Computed values

At the hybrid DFT (HSE06) level, interstitial hydrogen near the interface between GeO₂ and Ge(001) (0.3 Å from interface 2 in a-GeO₂, bonded to 1 O for q = +1 and to 1 O for q = -1) (remark: one site in one model; one charge is only metastable; the H stays a proton, with its electrons on the stack's own atoms; this method missed its lab check) shows an energy of the +1/0 charge transition level above the valence-band maximum of germanium of 0.86 eV, a (+1/0) charge transition level below the CBM of Ge of -0.20 eV, a +1/0 CTL referenced to the VBM of amorphous GeO₂ of 4.04 eV and an E_CBM(a-GeO₂) − ε(+1/0) of 1.15 eV.

At the DFT (r2SCAN) level, an O vacancy near the HfO₂-on-Ge(001) interface after H addition to the defect (0.4 Å into amorphous HfO₂ from interface 1, the upper Ge(001) face against HfO₂) (remark: one site in one model; one charge is only metastable; the passivant doesn't stay bonded at the defect; includes a wider rearrangement of the stack; the same calculation in HSE06 missed its lab check) shows an energy of the +2/+1 charge transition level above the valence-band maximum of germanium of -0.11 eV, an energy of the +1/0 charge transition level above the valence-band maximum of germanium of 1.12 eV, an energy of the +1/-1 charge transition level above the valence-band maximum of germanium of 0.49 eV and an energy of the 0/-1 charge transition level above the valence-band maximum of germanium of -0.14 eV.

According to hybrid DFT (HSE06), interstitial hydrogen near the interface between Al₂O₃ and Ge(001) (6.8 Å from interface 2 into the Ge, lower (001) Ge face in contact with Al₂O₃, 2×Ge bonds for Q = +1, 1×Ge bonds for Q = -1) (remark: one site in one model; this method missed its lab check) has an energy of the +1/-1 charge transition level above the valence-band maximum of germanium of 0.35 eV, a (+1/-1) charge transition level below the CBM of Ge of 0.31 eV, a +1/-1 CTL referenced to the VBM of amorphous Al₂O₃ of 2.60 eV and an E_CBM(a-Al₂O₃) − ε(+1/-1) of 2.83 eV.

According to hybrid DFT (HSE06), interstitial H near the interface of SiO2 on Ge(001) (7.2 Å into the Ge from interface 2, bonded to 2 Ge at charge +1, bonded to 1 Ge at charge -1) (remark: one site in one model; a metastable level; this method missed its lab check) has an energy of the +1/0 charge transition level above the valence-band maximum of germanium of 0.46 eV, a (+1/0) charge transition level below the CBM of Ge of 0.20 eV, a +1/0 CTL referenced to the VBM of amorphous SiO₂ of 4.21 eV, an E_CBM(a-SiO₂) − ε(+1/0) of 3.26 eV, an energy of the 0/-1 charge transition level above the valence-band maximum of germanium of 0.27 eV and a (0/-1) charge transition level below the CBM of Ge of 0.40 eV.